Simulation summary

formula; space group; system; theory; remark; result
Si surface vacancy on CuAl2-structured Ta2Si(211) with Si termination; -; unreconstructed; DFT-PBEsol; "the same calculation in r2SCAN missed its lab check on pure metals' adatoms; its lowest form is Ta vacancy plus Ta on Si's site; another, rearranged cut of this plane is lower; this ideal face wouldn't be stable in equilibrium"; "diffusion barrier Em along [-111] 2.64 eV; diffusion activation energy Q = E_f + Em along [-111], stoichiometric crystal at 300 °C 3.77 eV; diffusion barrier along [-111] measured from the lowest-energy metastable state on the pathway 2.19 eV"
Ge (germanium); -; diffusion of interstitial F, path: the lowest for long-range travel, charge -1; DFT (r2SCAN); -; migration energy barrier 0.66 eV
Hf vacancy defect on the FeB-type HfSi(110) surface terminated by both Hf and Si atoms; -; unreconstructed; RPBE; "the same calculation in r2SCAN missed its lab check on pure metals' adatoms; another, rearranged cut of this plane is lower; this ideal face wouldn't be stable in equilibrium"; diffusion barrier Em along [001] 3.51 eV
rhombohedral LaAlO3; R-3c; B migration by the interstitial mechanism, path: the lowest for long-range travel within one plane, charge +3; DFT-PBEsol; not checked against measurements; migration energy barrier 1.56 eV